First-principles data

When a neutral In vacancy (5-fold site) in RbIn4 [I4/mmm] (25-atom cell, In-rich) is calculated with PET-MAD-S 1.6 (machine-learned potential), the formation energy E_f is 1.1 eV.
When a H_i[0] center in monoclinic Cu8Ni4Y [C2/m, no. 12] (supercell size: 26 atoms, reference: pure elements) is calculated with OFR2 (remark: doubtful: it includes the strain energy of another functional's geometry), the formation energy E_f is 0.1 eV.
When a H_i[0] center in trigonal ZnZr6Sb2 [P31m, no. 157] (supercell size: 27 atoms, reference: pure elements) is calculated with HSE06 (remark: doubtful: it includes the strain energy of another functional's geometry), the formation energy E_f is -0.8 eV.
When a neutral Ge vacancy (site 1 of 4) in SnGe6Si [Amm2] (32-atom cell, from the pure elements) is calculated with vdW-DF2 (remark: doubtful: it includes the strain energy of another functional's geometry), the formation energy E_f is 0.5 eV.
When a Hf_i[0] center in tetragonal HfCs2BrI5 [I4mm, no. 107] (supercell size: 36 atoms, reference: pure elements) is calculated with PBEsol, the formation energy E_f is 3.4 eV.
We ran PBEsol on a neutral N-on-P antisite in Ga4N2PAs [Cm] (32-atom cell, from the pure elements) and found that its formation energy E_f is -0.2 eV.
When a V_As[0] center (site 2 of 2) in orthorhombic Sn4As3S [Cmmm, no. 65] (supercell size: 32 atoms, reference: pure elements) is calculated with AM05 (remark: doubtful: it includes the strain energy of another functional's geometry), the formation energy E_f is 0.7 eV.
When a V_Se[0] center (site 2 of 7) in rhombohedral Zn3Cd5SSe7 [R3m, no. 160] (supercell size: 48 atoms, reference: pure elements) is calculated with LDA (remark: doubtful: it includes the strain energy of another functional's geometry), the formation energy E_f is 2.9 eV.
When a neutral Te vacancy in Y2Ni2Te [P-6m2] (35-atom cell, from the pure elements) is calculated with r2SCAN+rVV10 (remark: doubtful: it includes the strain energy of another functional's geometry), the formation energy E_f is 3.6 eV.
We ran MACE-MPA-0 (machine-learned potential) on a neutral Ge vacancy (site 3 of 3) in Sn2Ge3SSe4 [Cm] (30-atom cell, from the pure elements) and found that its formation energy E_f is 0.0 eV.
When a Cd_i[0] center in trigonal HgCd3Se3Te [P3m1, no. 156] (supercell size: 32 atoms, reference: pure elements) is calculated with AM05 (remark: doubtful: it includes the strain energy of another functional's geometry), the formation energy E_f is 0.7 eV.
When a H_i[0] center in tetragonal Al2ZnPtY [I4mm, no. 107] (supercell size: 25 atoms, reference: pure elements) is calculated with PBEsol, the formation energy E_f is 0.1 eV.